First-principles data

Q: What does DD-r2SCANH with spin-orbit coupling give for Ba2YTiO5(OH) (Cm)?
A: The computed E_gap is 5.37 eV.

Q: What does r2SCAN give for KBC7 (Amm2)?
A: The computed E_gap is 0.53 eV.

Q: What does r2SCAN+rVV10 give for Bi2Se3 (C2/m)?
A: The computed E_gap is 1.26 eV.
When Bi2Se3 (phase not stated) is measured, the band gap is 0.3 eV (bulk, approximate).

Q: What does HSE06 give for NbPO5 (P1)?
A: The computed E_gap is 3.43 eV.

Q: What does DD-r2SCANH with spin-orbit coupling give for Sr3W2O9 (C2/c)?
A: The computed E_gap is 5.06 eV.

Q: What does GW (G₀W₀@r2SCAN) give for wolframite InNbO4 (start: r²SCAN)?
A: The computed E_gap is 5.03 eV.

Q: What does HSE06 give for the mercury zinc sulfide HgZn3S4 (I-42m)?
A: The computed E_gap is 2.38 eV.

Task: estimate the r2SCAN result for ThB2C2 (P4/mbm).
Answer: computed E_gap 0.00 eV

Task: estimate the r2SCAN+rVV10 result for BaAl4O7 (Pnma).
Answer: computed E_gap 5.06 eV

Q: What does r2SCANh give for the potassium rhodium oxide KRhO2 (R-3m)?
A: The computed E_gap is 2.83 eV.

Task: estimate the HSE06 result for HgCdS2 (Ibam).
Answer: computed E_gap 2.85 eV

Q: What does HSE06 give for the sodium strontium lead oxide Na2Sr2PbO5 (P-1)?
A: The computed E_gap is 2.91 eV.

Q: What does HSE06 give for SrGeP2Se6 (P21)?
A: The computed E_gap is 2.71 eV.

Q: What does HSE06 give for Ce(HPO3)2 (P-3m1)?
A: The computed E_gap is 3.24 eV.

Q: What does GW (G₀W₀@r2SCAN) give for anti-PbCl2-type Cs2Se?
A: The computed E_gap is 3.78 eV.

Q: What does HSE06 give for Li3PS4 (I-43m)?
A: The computed E_gap is 2.98 eV.

Task: estimate the an optimally tuned hybrid result for Na3SF (Pm-3m).
Answer: computed E_gap 5.62 eV

Q: What does r2SCAN give for V3GeC (Cmcm)?
A: The computed E_gap is 0.00 eV.

Task: estimate the r2SCAN result for the zinc beryllium sulfide ZnBe2S3 (Cmc2_1).
Answer: computed E_gap 4.10 eV

Task: estimate the r2SCAN+rVV10 result for the potassium lithium mercury sulfide KLiHgS2 (P3m1).
Answer: computed E_gap 1.09 eV

Q: What does r2SCAN give for P5S (Imm2)?
A: The computed E_gap is 1.64 eV.

Task: estimate the HSE06 result for BaInGeH (P3m1).
Answer: computed E_gap 0.79 eV

Q: What does HSE06 give for CdSnS3 (R-3)?
A: The computed E_gap is 1.43 eV.

Task: estimate the HSE06+D3 result for Zn4Se2I3Br (Pmm2).
Answer: computed E_gap 2.97 eV